Formula & Symmetry & Case & Functional & μ_p at 300 K from AMSET [cm² V⁻¹ s⁻¹] & Hole mobility μ_h at 300 K along the second-highest-mobility axis (AMSET) [cm² V⁻¹ s⁻¹] & Fraction of hole scattering due to polar phonons in the pure crystal at 300 K [%] & Polar optical phonon scattering rate of holes in the pure crystal at 300 K [per ps] & AMSET-calculated mobility at 300 K for a hole concentration of 10¹⁹ cm⁻³ [cm² V⁻¹ s⁻¹] & p-type conductivity at p = 10¹⁹ cm⁻³ and 300 K (AMSET) [S/cm] \\
\hline
Ba3Bi4 & P213, No. 198 & temperature: 300, bands: hse06, carriers: holes, doping: 19 & AMSET without the carriers' screening of phonons (r²SCAN's bands fitted to HSE06's, with spin-orbit coupling) & 50 & 50 & 99 & 58.6 & 46 & 73 \\